First-principles data

monoclinic ZrO₂, substitutional La on the Zr site (La_Zr), charge +2, spin 3/2, about C1 symmetry, nucleus: O with 1 O at 2.10 Å and 4 Zr at 2.22 to 2.45 Å, 7.07 Å from the atom with the most spin
functional: DD-PBE0 on HSE06 geometries
remark: a lower, rearranged state exists
Fermi contact hyperfine coupling a_iso of ¹⁷O: -22.8 MHz
anisotropic ¹⁷O hyperfine coupling constant b (A∥ = a + 2b): -24.3 MHz
nuclear quadrupole coupling constant of ¹⁷O: -7.22 MHz
site spin magnetisation (Voronoi-cell integration): 0.452 electrons

a 5-layer stack of WSe2 in AbA BcB CaC AcA CaC stacking, sites lettered from the bottom, anions in capitals
functional: r2SCAN+rVV10
remark: not checked against measurements
conduction-band minimum (CBM) located 0.53 of the way from Γ to K, measured from the upper-surface vacuum level: -3.851 eV
projected weight of the lowest-energy conduction band state on layer 1 from the bottom: 14 %
projected weight of the lowest-energy conduction band state on layer 2 from the bottom: 27 %
projected weight of the lowest-energy conduction band state on layer 3 from the bottom: 28 %
projected weight of the lowest-energy conduction band state on layer 4 from the bottom: 23 %
projected weight of the lowest-energy conduction band state on layer 5 from the bottom: 8 %

isolated system of one neutral arsenic atom and one neutral lutetium atom, energetically most favorable electronic state identified
functional: scalar-relativistic r2SCAN
HOMO energy at 1.4 Å: -4.15 eV
HOMO energy at 1.5 Å: -4.20 eV
HOMO energy at 1.6 Å: -4.29 eV
HOMO energy at 1.8 Å: -4.41 eV
HOMO energy at 2 Å: -4.76 eV
HOMO energy at 2.2 Å: -4.61 eV

prereaction complex for the ligand exchange Ir(CH₂CHCH₂)(CO)₃(g) + BH₃(g) → IrH(CO)₃(g) + BH₂CH₂CHCH₂(g), spin-zero state
functional: PBE0-D3(BJ)//ωB97X-D3(BJ)
remark: not checked against measurements
H(298 K) − ΣH(free reactants, 298 K): -53.4 kJ mol⁻¹

β-Si₃N₄, C–O defect pair (C_Si–Oᵢ), charge -1, spin 1/2, about C1 symmetry, nucleus: O with 1 C at 1.22 Å, part of the defect, 4.3 Å from the atom with the most spin
functional: HSE06
remark: this charge is never the stable one
Fermi contact hyperfine coupling a_iso of ¹⁷O: 0.07 MHz
anisotropic ¹⁷O hyperfine coupling constant b (A∥ = a + 2b): -0.12 MHz
nuclear quadrupole coupling constant of ¹⁷O: 9.11 MHz
EFG asymmetry (Vxx − Vyy)/Vzz: 0.24
site spin magnetisation (Voronoi-cell integration): 0.000 electrons

Si(100)-(2×1):F with F–Si–Si–F dimers, surface Si atom (bonded to 3 Si, and to C of the adsorbate; 1.5 Å below the adsorbate-free surface's top heavy atom) beside reacted InMe3 (split into C2H6FIn (with F from the slab, with no bond to the surface) and CH3 (on Si)), at a coverage of 0.85/nm²
functional: PBEsol ΔSCF on r2SCAN+rVV10 geometries
remark: its lab check passed, but had no case like this; other products may be lower
Si 2p3/2 XPS binding energy referred to the vacuum level of the surface before adsorption and calibrated to a single measured peak: 105.79 eV
silicon 2p3/2 core-electron binding energy shift (ΔCEBE) from the same level in the substrate: 0.15 eV

In-Ga-Zn oxide (amorphous, 3:1:1 metal atomic ratio), Zn atom (neighbours O at 1.98, 2.00, 2.02, 2.08 and 2.11 Å; nearest metal Ga at 2.79 Å), melt-quench model no. 2, without defects
functional: HSE06 ΔSCF on r2SCAN geometries
remark: not checked against measurements; a learned potential made the glass
Zn 2p core-level shift (CLS) from the mean Zn binding energy in the pristine film: -0.19 eV

uncovered, distorted (100) face of TaN in its cubic phase, C atom (bonded to 3 H and Si, and to Ta of the surface; one of 2 alike) of intact adsorbed SiMe3(NHSiMe3), at a coverage of 0.65/nm²
functional: PBEsol ΔSCF on r2SCAN+rVV10 geometries
remark: not checked against measurements; the thin slab distorts; the surface is metastable, as it has a lower form; the slab is probably too thin, so it may be 0.4 eV off; at best metastable, as a reacted form is lower; the hole is probably overscreened in this small cell
core-level C 1s binding-energy shift (relative to C bonded to 3 H and Si in gaseous SiMe3(NHSiMe3), after adding the adsorbate-free surface's work function): -0.91 eV